Calculated properties

compound  symmetry  system  functional  remark  principal ⁸⁹Y hyperfine value (smallest in size) [MHz]  principal ⁸⁹Y hyperfine value (middle in size) [MHz]  principal ⁸⁹Y hyperfine value (largest in size) [MHz]
α-Al$_{2}$O$_{3}$  -  Y–C complex (Y$_{\mathrm{Al}}$–C$_{\mathrm{O}}$), charge +3, spin 1/2, about C1 symmetry, nucleus: Y with 9 O at 2.01 to 3.01 Å and 1 C at 2.31 Å, part of the defect, 2.31 Å from the atom with the most spin  HSE06  the isotropic part lacks core polarization  -10.2  -11.1  -18.6
cubic Y2O3  Ia-3  F on O's site next to Hf on Y's site, charge -1, spin 1/2, on the Y site with 6 O at a mean 2.28 Å, about C1 symmetry, nucleus: Y with 6 O at 2.23 to 2.36 Å, 3.76 Å from the atom with the most spin  HSE06  hardly checked against measurements for such a metal; the orbital term is left out, and may be large; the isotropic part lacks core polarization  -14.8  -15.7  -22.7